Ru4IrPtNi2Al8 (No. 42) by MACE-MPA-0 (machine-learned potential) => atomic volume 13.3 Å³/atom